| Crystal | Space group | Theory | Reflectance (450 nm) [%] | Reflectance (550 nm) [%] | Reflectance (633 nm) [%] | Reflectance (650 nm) [%] |
|---|---|---|---|---|---|---|
| LaPdCuP2 | I-4m2 | DFT-r2SCAN | 49 | 47 | 45 | 46 |
| Y3RhIr2Ga2Sn | Amm2 | DFT-r2SCAN | 53 | 46 | 47 | 51 |
| Co3 Mn1 Y2 | P6_3/mmc | DFT-r2SCAN | 56 | 57 | 59 | 60 |
| Au1 Cu2 Sc1 | I4/mmm | DFT-r2SCAN | 42 | 48 | 50 | 51 |
| Al1 Ge1 Y1 | P-6m2 | DFT-r2SCAN | 48 | 59 | 62 | 61 |
| Au1 Sr2 Zn1 | Amm2 | DFT-r2SCAN | 49 | 58 | 70 | 71 |
| Al3 Ca1 Ni1 | P2_1/m | DFT-r2SCAN | 52 | 56 | 56 | 56 |
| Ta4 Zn3 | P6/mmm | DFT-r2SCAN | 59 | 58 | 56 | 56 |
| Al1 Se8 Ta4 | F-43m | DFT-r2SCAN | 28 | 33 | 34 | 36 |
| Mg1 Pt1 Zn2 | I4/mmm | DFT-r2SCAN | 56 | 57 | 57 | 55 |
| Ga1 Hf1 Sn1 | Cmcm | DFT-r2SCAN | 54 | 57 | 57 | 56 |
| Sc2Ru12P7 | P-6 | DFT-r2SCAN | 52 | 54 | 54 | 54 |
| Cu2 Sc1 Zn9 | P6/mmm | DFT-r2SCAN | 64 | 67 | 68 | 68 |
| TiFe2Ni | P4/mmm | DFT-r2SCAN | 57 | 61 | 60 | 60 |
| Nb3 Ni3 Rh2 | Pmmm | DFT-r2SCAN | 63 | 64 | 64 | 64 |
| Au4 Ca1 Zn9 | I4/mcm | DFT-r2SCAN | 64 | 67 | 66 | 67 |